Computed values

Crystal  Space group  System  Method  Remark  Result
4H-SiC  P63mc  Cd on Si's site, in its lowest form at each charge  DD-r2SCAN  not checked against measurements  minimum principal component of the elastic dipole tensor, charge state -1, Fermi level at the valence band maximum (positive for expansion) 10.0 eV; middle eigenvalue of the elastic dipole tensor, charge state -1, EF at the valence band maximum (positive for lattice expansion) 16.5 eV; P_max(q = -1, EF = E_VBM), largest eigenvalue of the elastic dipole tensor (positive = expansion) 21.2 eV
ferroelectric orthorhombic HfO2  -  F-F pair (F_O–F_O), energetically preferred configuration in each charge state  HSE06  the pair may not be bound; not checked against measurements  minimum principal component of the elastic dipole tensor, charge state +2, Fermi level at the valence band maximum (positive for expansion) -3.3 eV; middle eigenvalue of the elastic dipole tensor, charge state +2, EF at the valence band maximum (positive for lattice expansion) 1.9 eV; P_max(q = +2, EF = E_VBM), largest eigenvalue of the elastic dipole tensor (positive = expansion) 7.9 eV
wurtzite AlN  -  As-on-N substitution, energetically preferred configuration in each charge state  HSE06  not checked against measurements  minimum principal component of the elastic dipole tensor, charge state +1, Fermi level at the valence band maximum (positive for expansion) 20.8 eV; middle eigenvalue of the elastic dipole tensor, charge state +1, EF at the valence band maximum (positive for lattice expansion) 22.3 eV; P_max(q = +1, EF = E_VBM), largest eigenvalue of the elastic dipole tensor (positive = expansion) 22.3 eV
c-Si  -  substitutional Tc impurity, energetically preferred configuration in each charge state  DD-r2SCAN  -  lowest eigenvalue of the elastic dipole tensor in charge state 0 (positive for lattice expansion) 0.3 eV; intermediate eigenvalue of the elastic dipole tensor in charge state 0 (positive for lattice expansion) 0.3 eV; largest principal value of the elastic dipole tensor in charge state 0 (positive for lattice expansion) 1.6 eV
α-quartz SiO2  P3221, No. 154  Hg-on-Si substitution, energetically preferred configuration in each charge state  HSE06  not checked against measurements  minimum principal component of the elastic dipole tensor, charge state -2, Fermi level at the valence band maximum (positive for expansion) 1.0 eV; middle eigenvalue of the elastic dipole tensor, charge state -2, EF at the valence band maximum (positive for lattice expansion) 3.6 eV; P_max(q = -2, EF = E_VBM), largest eigenvalue of the elastic dipole tensor (positive = expansion) 10.7 eV
hexagonal GaN  -  As-vacancy pair (As_N–v_N), energetically preferred configuration in each charge state  r2SCAN  not checked against measurements  lowest eigenvalue of the elastic dipole tensor in charge state 0 (positive for lattice expansion) 12.9 eV; intermediate eigenvalue of the elastic dipole tensor in charge state 0 (positive for lattice expansion) 14.3 eV; largest principal value of the elastic dipole tensor in charge state 0 (positive for lattice expansion) 26.6 eV
α-Al2O3  -  Ga-vacancy pair (Ga_Al–v_Al), in the lowest-energy configuration along its migration path  HSE06  a rival form or path lies close; not checked against measurements  minimum principal component of the elastic dipole tensor, charge state -3, Fermi level at the valence band maximum (positive for expansion) 1.5 eV; middle eigenvalue of the elastic dipole tensor, charge state -3, EF at the valence band maximum (positive for lattice expansion) 22.9 eV; P_max(q = -3, EF = E_VBM), largest eigenvalue of the elastic dipole tensor (positive = expansion) 22.9 eV
monoclinic ZrO2  -  interstitial La atom, in the lowest-energy configuration along its migration path  r2SCAN  a rival form or path lies close; not checked against measurements  minimum principal component of the elastic dipole tensor, charge state +3, Fermi level at the valence band maximum (positive for expansion) 30.2 eV; middle eigenvalue of the elastic dipole tensor, charge state +3, EF at the valence band maximum (positive for lattice expansion) 36.3 eV; P_max(q = +3, EF = E_VBM), largest eigenvalue of the elastic dipole tensor (positive = expansion) 48.1 eV